First-principles data

crystal; space group; system; functional; remark; result
gaseous Ni(CO)2(NCMe); -; name: (acetonitrile)dicarbonylnickel; binary-encounter-Bethe (BEB) theory on Hartree-Fock orbitals with an ωB97M-V threshold; "not checked against measurements; its ionization threshold is unsure"; "total electron-impact ionization cross section at 8 eV 0.00588 Å²; total electron-impact ionization cross section at 10 eV 0.290 Å²; total electron-impact ionization cross section at 12 eV 0.621 Å²; total electron-impact ionization cross section at 15 eV 1.32 Å²; total electron-impact ionization cross section at 20 eV 3.22 Å²; total electron-impact ionization cross section at 30 eV 7.32 Å²"
amorphous Si3N4 bearing fluorine and NH in a rearranged geometry; -; one impact of a neutral 50 eV Ar atom, at 30° polar incidence onto a 0 K slab, trajectory passing 0.63 Å from N 1.0 Å below the top and 1.27 Å from H 0.8 Å below the top, evaluated at the projectile's force maximum; r2SCAN molecular dynamics; "one trajectory, not a mean; a learned potential made the glass"; "total force on the impinging particle 34.9 eV/Å; projectile distance to the closest nitrogen atom 1.56 Å; kinetic energy carried by the projectile 29.60 eV"
zincblende boron phosphide; F-43m; point defect Nb_{B}; HSE; -; "highest stable charge state 2 e; minimum stable charge state 0.00 e"
amorphous ternary oxide containing gallium and zinc in a mole ratio of 1 to 2; -; Zn atom (bonded to 4 O at 1.89 to 2.06 Å), defect-free, melt-quenched sample 3; HSE06 on r2SCAN geometries; "such values missed their lab check; a learned potential made the glass"; ⁶⁷Zn C_Q -23.5 MHz
amorphous InGaZnO4; -; "In atom (bonded to 6 O and 1 H; to 6 O without the defect; 2.08 Å from the defect) at an O vacancy with one H 4.2 Å away (charge -1; as H on metal; the missing O was bonded to 2 In, 1 Ga and 1 Zn; the metals nearest to the vacant site are In at 1.6 Å, In at 2.0 Å, Zn at 2.2 Å, Ga at 3.3 Å and Ga at 3.4 Å)"; r²SCAN; "not checked against measurements; a learned potential made the glass; metals trap two of the electrons, and in HSE06 such forms are almost never as stable as charge +1; without the cell's charged background, about 0.2 eV higher per unit of positive charge; with the core hole its sign may differ"; "In 1s binding energy shift in the initial-state approximation, relative to the In mean in the pristine film 0.22 eV; initial-state indium 1s core-electron binding energy minus that of the same atom without the defect 0.37 eV"
clean (0001) surface of ruthenium; -; C atom (bonded to 2 C and 2 Co) of intact adsorbed dicobalt hexacarbonyl tert-butylacetylene, adsorption density 0.63 nm⁻²; PBEsol ΔSCF on r2SCAN+rVV10 geometries; "its lab check passed, but had no case like this; partly dissociated, with a bond stretched by over 18%"; binding energy of the C 1s photoemission line (zero at the Fermi level, calibrated using one measured line) 283.54 eV
clean (111) surface of palladium; -; C atom (bonded to 3 H and C) of intact adsorbed EtSH, adsorption density 0.95 nm⁻²; r2SCAN ΔSCF on r2SCAN+rVV10 geometries; its lab check passed, but had no case like this; binding energy of the C 1s photoemission line (zero at the Fermi level, calibrated using one measured line) 284.74 eV
wurtzite ZnO; P63mc; Pt on Zn's site, neutral, 2 unpaired electrons, Pt relaxed off the site; GGA-PBEsol; -; "minimum platinum–oxygen separation within the combined coordination environment of Pt and its starting site 2.01 Å; platinum–oxygen separation (2nd closest O atom neighbouring Pt or its initial position) 2.08 Å; platinum–oxygen separation for the 3rd to 4th closest O atoms in the combined coordination environment of Pt and its starting site 2.25 Å"
W(110)/a-HfO2/W(110) stack with 6.2 extra O atoms per nm²; -; "added O atom (bonded to 3 W at 2.11 to 2.26 Å and 2 Hf at 2.41 to 2.43 Å; 1.4 Å outside the electrode's outer plane) at interstitial O (1.4 Å outside the electrode's outer plane) in a stack"; PBEsol ΔSCF on r2SCAN geometries; "atoms' shifts narrowly missed their lab check; one small model of the interface; the stack has a lower, rebuilt form; the oxide's binding energies are probably too high"; O 1s CEBE (zero at EF, scale calibrated to one measured line) 531.40 eV
MgAl2O4 glass; -; one Ar atom, min.-energy site, 1 cell, d(center–nearest atom) = 2.42 Å in pristine glass, min. contact d(Ar···O) = 2.67 Å; rev-vdW-DF2 on r2SCAN+rVV10 geometries; "not checked against measurements; a learned potential made the glass; bonds of the glass change"; incorporation energy relative to the isolated gas species (negative if bound) 1.52 eV
bare monoclinic HfO2(-111); -; "band of the Si-Cl stretch of Cl bonded to Hf and Si (mixed with the symmetric Si-Cl stretch of Cl bonded to Si; skeletal bend at Si bonded to three Cl and O; one mode per cell) at the reacting site after the step SiCl4 → SiCl3* + Cl*, 1.3 nm² cell"; rev-vdW-DF2; "such values missed their lab check in r2SCAN+rVV10; the product may have lower forms"; vibrational frequency in the harmonic approximation 466 cm^-1
wurtzite Al0.86B0.14N(0001) film sandwiched between two W(111) electrodes under short-circuit boundary conditions; -; 8-cation-plane alloy film, zigzag-chain minority-cation order, W (bcc) strained to match, abrupt contacts, single-domain state; PBEsol on r2SCAN+rVV10 geometries; the same calculation in HSE06 missed its lab check; "φBn at the interface where P points from the electrode into the film 2.54 eV; conduction-band offset from the electrode Fermi level (P toward the interface) 1.92 eV; EF − EV at the interface that the polarisation points away from 1.83 eV; hole barrier height for polarization directed toward the interface 2.45 eV"